According to r2SCAN+D3(BJ), 1T-platinum diselenide has a crystal density of 9.323 g/cm³, an average nearest-neighbor distance of 2.514 Å, a lattice parameter along the a axis of 3.732 Å, a lattice constant c of 5.213 Å and a mean bond length between the Se site and its 3 nearest neighbours of 2.514 Å. In the lab, it shows a density of 9.53 g/cm³ and a = 3.75, c = 5.06 Å (hexagonal).